Simulation summary

Sr3Ti2VO9 (#12); HSE06; optical permittivity ε_opt 5.25; RI 2.29; birefringence Δn 0.034; normal-incidence reflectivity from ε_∞ 0.154; α_e 24.8 Å³ per formula unit
Cu3NbSe2S2 (#35); r2SCAN; peak electromechanical coupling k² of the shear thickness mode 1.3 %; maximum effective transverse piezoelectric coefficient e_31,f 0.15 C m⁻²; (e_31,f²/ε)_max 0.38 GPa
Pt2Si (P-62m), holes; r2SCAN+SOC (remark: The undoped crystal's own electrons and holes change the coefficient by 10 μV/K or more up to 10²¹ per cm³ at 300 K, up to 10²¹ at 600 K and up to 10²¹ at 900 K, and the second set's often at heavier doping and lower temperature too. Those values hang on the overlap, and on giving electrons and holes the same relaxation time. HSE06 gives these bands no gap); S (900 K, doping 1e+18 cm⁻³) 19 μV/K; S (900 K, doping 1e+19 cm⁻³) 19 μV/K; S (900 K, doping 1e+20 cm⁻³) 19 μV/K; S (900 K, doping 1e+21 cm⁻³) 18 μV/K
chalcopyrite MgSiP2 (#122); r2SCAN; NLO coefficient d_powder 33.3 pm/V; max. d_SHG (all polarizations parallel) 45.5 pm/V; Miller's rule coefficient Δ 0.110 pm/V